DFT results

compound, system, method, remark, result
bare Pt(111) surface, "ordered monolayer of the thiol C11H24OS (R-SH → RS* + ½ H2, R = 11-hydroxyundecyl), 4.28 molecules per square nanometre, with 2 in the computational cell", r2SCAN+rVV10 on rev-vdW-DF2 geometries, not checked against measurements, "per-molecule reaction energy ΔEr (from the uncoated surface and gaseous reactant, ΔEr < 0 favorable) -2.69 eV; work function Φ of the uncoated substrate 5.84 eV"
clean (-111) surface of monoclinic ZrO2, "ordered monolayer of the alcohol C4H10O (R-OH → RO* + H*, R = butyl, H* on a surface anion), 4.51 molecules per square nanometre, with 2 in the computational cell", optB88-vdW on rev-vdW-DF2 geometries, "not checked against measurements; protons moved, so the layer isn't quite the equation's product", "per-molecule reaction energy ΔEr (from the uncoated surface and gaseous reactant, ΔEr < 0 favorable) -1.70 eV"